DFT results

Li$_{3}$AlGa$_{2}$O$_{6}$ [C2/m] by MACE-MPA-0 (machine-learned potential) → lowest optical-branch frequency at the BZ center (negative for an imaginary mode) 150.4 cm-1
BeInAlSe2S2 [C2] by r2SCAN → volume per atom 23 A^3/atom